Simulation summary

| Formula | Space group | System | Functional | Remark | Result | measured |
|---|---|---|---|---|---|---|
| CsLiSe | P6̄m2 | - | DFT (PBEsol) | - | Hill-averaged shear modulus GH 13.95 GPa; Young's modulus (Voigt–Reuss–Hill average) 34.69 GPa; stiffness matrix element C11 44.13 GPa; stiffness matrix element C12 15.65 GPa; stiffness matrix element C13 10.05 GPa | - |
| TaPtCuAl | F4̄3m | - | r2SCAN meta-GGA | - | stiffness matrix element C44 71.25 GPa; Voigt-Reuss-Hill Poisson ratio ν_VRH 0.413 | - |
| BaSr2Zn3O6 | C2 | at 4.5 GPa | HSE06 hybrid DFT | - | calculated energy gap 4.04 eV | - |
| ZrRh₂Ag | P4/mmm | - | vdW-DF-cx | - | DOS near EF (about ±0.2 eV) 0.904 states/eV per atom; average electron speed at the Fermi level 2.948 10⁵ m/s | - |
| VMoNbS₆ | Cm | biaxial ε∥ = +1%, (001) plane | r2SCAN+D3(BJ) | - | first-shell Nb bond distance (max.) 2.467 angstrom; strain perpendicular to the (001) plane -0.381 % | - |
| In5P4Sb | Cm | - | r2SCAN meta-GGA | doubtful | mh* (harmonic average over directions) 0.118 m_e | - |
| Al2NP | P3m1 | +0.8% biaxial strain in the (11-20) plane | r2SCAN meta-GGA | without LO-TO splitting | ω_max(Γ) 652 1/cm | - |
| Hf₂MoTiN₂ | Amm2 | - | r2SCAN meta-GGA | - | volume per atom 13.7 Å3/atom | - |
| Ni₂SiO₄ spinel | - | biaxial ε∥ = -0.8%, (110) plane | optB88-vdW | - | net magnetization 0.57 μB per atom | - |
| YIn | R3̄m | - | PET-OMAD-S (machine-learned potential) | - | bulk modulus B0 59 GPa | - |
| ZnSnO₃ | R3c | same cell size and shape as CdSnO₃ | r2SCAN meta-GGA | - | calculated Eg (direct) 1.335 eV | unstrained ZnSnO3 (R3c): band gap = 3.4 eV |
| Hg3STe2 | Cmc21 | - | r2SCAN meta-GGA | - | E_form -0.19 eV/atom | - |
| Fe₃N₂ | I4/mmm | uniaxial [100] strain of +1.5%, laterally clamped | DFT (PBEsol) | not the ground state | DOS near EF (about ±0.4 eV) 1.107 states/eV per atom; maximum zone-centre phonon frequency ω_max of the modelled cell 667.7 1/cm; maximum spin magnetic moment on a single atom 2.149 Bohr magnetons; E(ε) − E(0) 1.866 meV atom⁻¹; uniaxial normal stress (compression negative) 4.533 GPa | - |
| BaLa2Cu | P4mm | - | optPBE-vdW | - | E_form -0.03 eV/atom | - |
| Ti₄SiCN₂ | Pmm2 | - | DFT (PBEsol) | - | volume per atom 12.7 Å3/atom | - |
| SrSn2 | P-3m1 | - | r2SCAN meta-GGA | - | E_form -0.60 eV/atom | - |
| Mg₂PtAg | Pmmm | - | DFT (PBEsol) | - | volume per atom 16.5 Å3/atom | - |
| double perovskite Ba₂ScTaO₆ | - | - | HSE06 hybrid DFT | - | volume per atom 13.9 Å3/atom | - |
| LaLuNb₂O₈ | I4̄ | - | DFT (PBEsol) | - | maximum zone-centre phonon frequency ω_max of the modelled cell 788.4 1/cm | - |
| LaScSe2 | R-3m | - | HISS | - | calculated energy gap 0.00 eV | - |
| HfNb₂Mo₃N₆ | P312 | - | DFT (PBEsol) | - | unit cell dimension a 5.003 angstrom; unit-cell parameter c 5.729 angstrom; crystal density 9.843 g/cm3; mean nearest-neighbour (NN) spacing 2.188 angstrom | - |
| W2HfSi2C5 | P3m1 | - | DFT (PBEsol) | - | DOS near EF (about ±0.2 eV) 0.534 states/eV per atom | - |
| InSiS₃ | P3̄1m | - | SevenNet-l3i5+D3(BJ) (machine-learned potential) | - | bulk modulus B0 35 GPa | - |
| RhPt₂ | P3̄m1 | - | r2SCAN-L | - | DOS near EF (about ±0.2 eV) 1.908 states/eV per atom; average electron speed at the Fermi level 3.390 10⁵ m/s | - |
| Li3Lu2ScPt3Sn3 | Imm2 | - | PET-OMAD-S (machine-learned potential) | - | volume per atom 17.5 Å3/atom | - |
| Cd3Zn2Se4Te | Cm | at 4 GPa | HSE06 hybrid DFT | - | first-shell Se bond distance (max.) 2.620 angstrom; ΔV/V0 -6.481 % | - |
| NbIrGe | P-6m2 | - | DFT (PBEsol) | - | DOS near EF (about ±0.2 eV) 0.316 states/eV per atom; average electron speed at the Fermi level 4.352 10⁵ m/s; Hill-averaged shear modulus GH 106.2 GPa; Young's modulus (Voigt–Reuss–Hill average) 278.4 GPa; stiffness matrix element C11 427.1 GPa; stiffness matrix element C12 249.2 GPa | - |
| ScLiZnAl | F4̄3m | - | HSE06 hybrid DFT | - | min. optical phonon freq. at Γ (imag. as negative) 198.7 1/cm | - |
| AgHS | Aem2 | (100)-plane biaxial strain: +1.5%, cell clamped out of plane | DFT-LDA | doubtful: it relaxed to a cell whose proportions differ from the given one's by over 8% | min. optical phonon freq. at Γ (imag. as negative) 55.13 1/cm | - |
| In3Al2N2Sb3 | R3m | - | MACE-MPA-0 (machine-learned potential) | - | E_form 0.09 eV/atom | - |
| BaZnGa | P4/nmm | - | MACE-MPA-0 (machine-learned potential) | - | E_form -0.33 eV/atom | - |
| Zr₅Hg | P4/mmm | - | HSE06 hybrid DFT | - | min. optical phonon freq. at Γ (imag. as negative) 65.18 1/cm | - |